Computed values

Compound; System; Functional; Remark; Result
amorphous SiO2 bearing 4.1 fluorine atoms per square nanometer; reaction F* + MoOCl4 → MoOFCl4* (bound by one of its O in the place of that F), 10 Pa gas pressure, 1.45 nm² cell; transition-state theory on rev-vdW-DF2//r²SCAN+rVV10; "this method missed its lab check on sticking probabilities; one patch of a glass that a learned potential made; the product can fall back, so it assumes a further step that takes 1 s; the slab has a lower form; with estimated vibrations"; "log10 of the net rate per site in s⁻¹, ignoring competing reactions (150 °C) -16.2; log10 of the net rate per site in s⁻¹, ignoring competing reactions (250 °C) -15.8; log10 of the net rate per site in s⁻¹, ignoring competing reactions (350 °C) -15.5; log10 of the net rate per site in s⁻¹, ignoring competing reactions (450 °C) -15.3"
OH-terminated amorphous HfO2 (6.7 OH nm⁻²); "reaction O-H* + HfCl4 → O-HfCl3* + HCl at a full inhibitor layer of trichloro(propyl)silane (bound by Si(nPr)Cl3 + H* → SiC3H7Cl2* + HCl; 2.5 per nm²), less one molecule per cell,, 10 Pa gas pressure, 1.19 nm² cell"; transition-state theory on r²SCAN+rVV10; "not checked against measurements; one patch of a glass that a learned potential made; with estimated vibrations"; "log10 of the net rate per site in s⁻¹, ignoring competing reactions (150 °C) 2.0; log10 of the net rate per site in s⁻¹, ignoring competing reactions (250 °C) 3.8; log10 of the net rate per site in s⁻¹, ignoring competing reactions (350 °C) 4.1"